DFT results

[GGA-PBEsol] PdFeOTe(100) surface (P4/nmm), slab thickness = 7.7 Å: density of electronic states g(E) within roughly 0.2 eV on either side of the Fermi level = 0.706 states/eV per atom, spin polarization ratio near the Fermi energy = -42.30 %, largest on-site spin moment = 2.845 μB
[HISS] Fr2AlSb2 (C2/c), Pb substituting for Al, 1 in 6 (remark: doubtful: the average over energy may be far from the value at the Fermi level itself, and can even change the other way): density of electronic states g(E) within roughly 0.4 eV on either side of the Fermi level = 0.649 states/eV per atom
[vdW-DF3-opt2] Ta3Mo(110) surface (Fm-3m), slab thickness = 4.6 Å: vacuum work function = 4.75 eV
[HISS] Ga3BNAs3 (P1), neutral As vacancy defect (next to 4 Ga), supercell of 32 atoms: density of electronic states g(E) within roughly 0.4 eV on either side of the Fermi level = 0.139 states/eV per atom
[vdW-DF2] TaNb2W2Si10(010) surface (Fmmm), slab thickness = 8.0 Å (remark: doubtful: it includes the strain energy of another functional's geometry): surface energy per unit area = 1.59 J/m²
[HSE06] Pt6CuSb (P4/mmm), Rh dopant on a Pt site (next to 4 Cu and 8 Pt), sublattice concentration 1/24: density of electronic states g(E) within roughly 0.4 eV on either side of the Fermi level = 0.485 states/eV per atom
[MS-B86bl] Co2AlSi2 (P-3m1), Sn dopant on an Al site, sublattice concentration 1/9: density of electronic states g(E) within roughly 0.4 eV on either side of the Fermi level = 0.316 states/eV per atom
[r²SCAN] Sr3Au2In7(100) surface (C2/m), slab thickness = 5.0 Å: surface energy per unit area = 0.62 J/m²
[r²SCAN] RuSbAs (P21/c): volume per atom = 19.1 Å3/atom
[LDA] Pd5Ge (C2/m): density of electronic states g(E) within roughly 0.4 eV on either side of the Fermi level = 0.749 states/eV per atom
[SevenNet-0 (machine-learned potential)] BaO6Cl2(010) surface (Fdd2), slab thickness = 10.0 Å: surface energy per unit area = 0.20 J/m²
[r²SCAN] ordered Ti2PdSi1.5Ge0.5 (Amm2): mean Ge–neighbor distance (9 nearest neighbors) = 2.605 angstrom
[GGA-PBEsol] SrMg2F6 (P-31m), (11-20) surface, 5.2 Å film: electron affinity χ = 2.08 eV
[r²SCAN] WSn3S4Se4 (R3m): a-axis length = 7.585 angstrom, c-axis lattice parameter = 18.21 angstrom
[MACE-MPA-0 (machine-learned potential)] Ni3Si(100) surface (I4/mmm), slab thickness = 7.0 Å: surface energy per unit area = 2.48 J/m²
[PET-OMat-S (machine-learned potential)] MnAl2(010) surface (Fddd), slab thickness = 9.8 Å: surface energy per unit area = 1.96 J/m²